Calculated properties

CdTe2 (#205), temperature: 600, carriers: holes, doping: 19 by strained cells' stresses (r2SCAN+rVV10) -> input longitudinal modulus for the AMSET calculation 70 GPa
Nb3MoN4 (P-6m2), spin-orbit: if heavy by r2SCAN -> r2SCAN resistivity of a square wire of width 8 nm at room temperature, including any spin-orbit correction 30.0 uOhm cm